## a free-standing (111) film of 4 cation layers cut from polar orthorhombic (Pca21) HfO2, polar axis c, with 1 × (OH⁻ added on the positive face and H⁺ added on the negative face) per 45 Å² cell
r2SCAN+rVV10 results
remark: the same calculation in HSE06 missed its lab check; sensitive to the arrangement of H; the k-mesh can miss a band edge
ionization energy (IE) from the bulk VBM at the face with positive polarization charge: 7.02 eV
ionisation energy from the bulk band edge (polarisation's negative face): 6.59 eV